DFT results

LiHCO$_{3}$ (space group P2$_{1}$, no. 4) by r²SCAN+rVV10 => volume 9 Å³ per atom